Compound & Symmetry & Case & Method & Surface energy γ [J m-2] \\
\hline
ordered Bi$_{2}$Te$_{2.5}$S$_{0.5}$ & No. 8 & (100)-oriented surface & r2SCAN+rVV10 & 0.15 \\
Ca$_{23}$O$_{32}$Sn$_{4}$Zn & No. 65 & (110)-oriented surface & PBEsol & 0.71 \\
AsCuO$_{4}$Pb & No. 2 & (111)-oriented surface & r2SCAN & 0.34 \\
CsF$_{3}$MoO$_{2}$ & No. 74 & (011)-oriented surface & r2SCAN+rVV10 & 0.20 \\